First-principles data

According to r²SCAN+rVV10, orthorhombic Bi₂WO₆ [Aea2] has a magnetic moment of 0.00 μB/atom.